Simulation summary

initially clean asymmetric-dimer Si(100)-p(2×2) with HCl added to a coverage of 6.8 × 10¹⁴ cm⁻², recoil ejection of SiCl3 from the surface, entire SiCl3 fragment knocked perpendicularly away from the surface, initially held by 1 Si–Si bond with its Si atom 1.03 Å lower than the highest atom, lateral cell area 1.18 nm², 0 K; PBEsol on r2SCAN geometries (remark: the same calculation in r2SCAN missed its lab check on differences between elements' cohesive energies); energy to remove a neutral SiCl3 fragment to infinity without any relaxation: 2.99 eV